First-principles data

RPBE + transition-state theory with r²SCAN vibrations predicts that Os2Al3 [I4/mmm] (0.2 at.% excess Os) (remark: the same calculation in r2SCAN missed its lab check on diffusion in compounds; uses lower magnetic states in which it wasn't relaxed; a lower path may exist) has a local Arrhenius slope −k$_{B}$ ∂ln D/∂(1/T) at 300 °C for net-transport, non-tracer D of Os within the basal plane of 2.44 eV, a log10[D_Os (cm² s⁻¹)] for net mass transport, not tracer diffusion, at 100 °C, ⊥ c of -37.0, a log10[D_Os (cm² s⁻¹)] for net mass transport, not tracer diffusion, at 300 °C, ⊥ c of -25.5 and a log10[D_Os (cm² s⁻¹)] for net mass transport, not tracer diffusion, at 400 °C, ⊥ c of -22.3.